Computed values

Formula  Space group  System  Functional  Remark  Result
cubic PbHg3Te4  P-43m, No. 215  -  DFT (r2SCAN)  -  unit-cell parameter a 6.762 Å
Ir3Fe3Ni  Cmcm  -  PBEsol+DMFT  not the ground state  theoretical Eg 0.00 eV
trigonal CsLiTeCl6 (11-20) surface  P312, No. 149  d_slab = 9.9 Å  DFT (LDA)  doubtful: it includes the strain energy of another functional's geometry  surface energy σ 0.41 J/m2
trigonal GaSiO3 (11-20) surface  P-31m, No. 162  d_slab = 9.4 Å  DFT (PBEsol)  -  ionization potential (IP) 7.42 eV
paramontroseite VO2  -  Cl_O (site 1 of 2), 1/16 substitution  DFT (PBEsol)  -  substitution energy E_sub 2.64 eV
orthorhombic GdCoPb2Si  Fmm2, No. 42  -  DFT (r2SCAN)  -  magnetic moment 1.40 μB per atom
tetragonal Ca3Y  P4/nmm, No. 129  neutral V_Y, supercell of 32 atoms  hybrid DFT (HSE06)  -  near-Fermi-level density of states (DOS, window half-width ≈ 0.4 eV) 0.960 states/eV per atom
orthorhombic Si  P222_1, No. 17  neutral V_Si (site 5 of 7), 72-atom supercell, elemental reference states  BEEF-vdW  doubtful: it includes the strain energy of another functional's geometry  energy of formation 3.44 eV
rhombohedral BaIr (11-20) surface  R-3m, No. 166  d_slab = 8.7 Å  DFT (PBEsol)  -  spin polarization near EF -1.83 %; largest atomic spin magnetic moment 0.038 Bohr magnetons
orthorhombic Mo2STe3  Pmn2_1, No. 31  two-dimensional crystal, 2L  hybrid DFT (HSE06)  -  theoretical direct band gap 1.102 eV
TaNbMo2  Cmm2  -  HSE12s+SOC  -  theoretical Eg 0.00 eV
tetragonal Ti2Pt2In (100) surface  P4/mbm, No. 127  d_slab = 7.4 Å  HSEsol  -  electron work function 4.22 eV